Tm2GeTe4 (P2/c) / r2SCAN+rVV10 / volume: 31 Å³/atom
Ga3Se4 (Pnma) / r2SCAN+rVV10 / energy of formation: -0.7 eV/atom
AgCu2Se2 (P-4m2) / r2SCAN+rVV10 / net moment: 0.0 μB/atom
ScTeI7 (R-3) / r2SCAN+rVV10 / density: 4.90 g/cm³ / energy above competing phases: 4 meV/atom / cohesive energy: 2.58 eV/atom
Sc2SnO5 (P-1) / r2SCAN+rVV10 / volume: 12 Å³/atom
silicon oxide phosphate (Si5O(PO4)6) (R-3), start: r²SCAN / GW (G₀W₀@r2SCAN) / computed band gap: 9.8 eV
BaMnCu2Ge (P4/nmm) / r²SCAN / bulk modulus: 63 GPa
Li2BaFeAlAs3 (Pmmn) / r²SCAN / net moment: 0.0 μB/atom